Simulation summary

| formula | symmetry | system | functional | remark | result |
|---|---|---|---|---|---|
| SiO2 | - | lattice O atom given an initial recoil energy, alpha-quartz lattice, 180-atom simulation box at 0 K, [-0.37 -0.63 1 -0.83] recoil from a site 2-fold coordinated by Si, 23° off head-on with a bonded neighbor, Si atom 1.5 Å along and 0.6 Å off the launch line | r2SCAN molecular dynamics | not checked against measurements | total formation energy of the relaxed defects left by a recoil of 35.7 eV 4.89 eV; total formation energy of the relaxed defects left by a recoil of 42.8 eV 8.35 eV |
| SiGe | F-43m | recoiling Si atom, bonded to 4 Ge, 144-atom cell at 0 K, kicked along [0.27 -0.77 1], 48° from pointing at a bonded neighbour, on a line that passes 1.0 Å from the Si atom 3.8 Å ahead, one trajectory after a recoil of 11.9 eV | RPBE on r2SCAN geometries | not checked against measurements | stored energy of the relaxed damage 5.64 eV |
| AlN | P63mc | lattice N atom given an initial recoil energy, wurtzite phase, primary knock-on atom with 4 Al nearest neighbors, 192-atom simulation cell, T = 0 K, initial velocity along [-0.79 -0.21 1 -0.34], 40° from the vector to a nearest neighbor, aimed 1.2 Å wide of the Al atom 1.5 Å ahead, one 29.7 eV recoil event | PBEsol on r2SCAN geometries | not checked against measurements | stored energy of the relaxed damage 8.62 eV |
| MgO | Fm-3m | lattice O atom given an initial recoil energy, E_recoil = 27.1 eV, single run, T = 0 K, N = 184 atoms, CN = 6 (Mg), PKA direction [-0.73 -0.14 -1], 37° off the PKA→Mg bond vector, impact parameter b = 0.6 Å to O 2.9 Å ahead | HSE06 on r2SCAN geometries | not checked against measurements | stored energy of the relaxed damage 9.67 eV |
| HfO2 | - | lattice Hf atom given an initial recoil energy, monoclinic baddeleyite structure, axes a < b < c, β = 99°, bonded to 7 O, 192-atom cell at 0 K, kicked along [1 0.27 -0.19], 39° from pointing at a bonded neighbour, on a line that passes 0.9 Å from the O atom 4.3 Å ahead, one trajectory after a recoil of 11.9 eV | PBEsol on r2SCAN geometries | not checked against measurements | stored energy of the relaxed damage 2.77 eV |
| SiC | P63mc | lattice Si atom given an initial recoil energy, 4H, [-0.2 -0.8 1 0.35] PKA from one of the symmetry-inequivalent sites, CN = 4 (C), 192-atom box, 0 K, E_PKA = 67.5 eV, 54° off a NN direction, impact parameter b = 0.7 Å for Si at 4.3 Å downrange, single run | HSE06 on r2SCAN geometries | not checked against measurements | stored energy of the relaxed damage 17.83 eV |
| Si3N4 | - | recoiling N atom, β-Si3N4 structure, on a threefold axis, bonded to 3 Si, 182-atom cell at 0 K, kicked about 3° off the line of one of its bonds, away from that neighbour, 58° from pointing at a bonded neighbour, 92° from the c axis, on a line that passes 1.2 Å from the N atom 2.5 Å ahead, one trajectory after a recoil of 17.2 eV | RPBE on r2SCAN geometries | not checked against measurements | stored energy of the relaxed damage 7.79 eV |
| Ge | Fd-3m | lattice Ge atom given an initial recoil energy, one simulation of a primary knock-on atom with 4 bonds to germanium, 0 K cell of 144 atoms, launched with 11.9 eV roughly 3° off [111] and 3° from head-on toward a bonded neighbor, launch line passing 0.1 Å from the germanium atom 2.5 Å ahead | RPBE on r2SCAN geometries | not checked against measurements | stored energy of the relaxed damage 4.44 eV |
| GaAs | F-43m | recoiling As atom, bonded to 4 Ga, 144-atom cell at 0 K, kicked along [0.75 0.4 1], 54° from pointing at a bonded neighbour, on a line that passes 1.3 Å from the As atom 3.8 Å ahead, one trajectory after a recoil of 14.3 eV | HSE06 on r2SCAN geometries | not checked against measurements | stored energy of the relaxed damage 2.72 eV |
| Al2O3 | - | recoiling Al atom, corundum structure, bonded to 6 O, 190-atom cell at 0 K, kicked along [1 -0.1 -0.9 0.02], 42° from pointing at a bonded neighbour, on a line that passes 0.5 Å from the Al atom 2.8 Å ahead, one trajectory after a recoil of 88.7 eV | PBEsol on r2SCAN geometries | not checked against measurements | stored energy of the relaxed damage 7.32 eV |
| C | Fd-3m | lattice C atom given an initial recoil energy, 184-atom cell, T = 0 K, struck atom bound to 4 C atoms, initial momentum tilted about 3° from [111] and 3° from the direction of a bonding partner, C atom 1.5 Å forward along the recoil axis at a lateral offset of 0.1 Å | r2SCAN molecular dynamics | not checked against measurements; run without spin, though a magnetic state lies lower | total formation energy of the relaxed defects left by a recoil of 35.7 eV 16.63 eV |